Crystal  Functional  Remark  ΔH_diss at 298 K [kJ mol⁻¹]
gas-phase reaction [Zr(vinyl)4]2 → 2 Zr(vinyl)4  ωB97M(2)//PBE0-D3(BJ)  not checked against measurements  90.4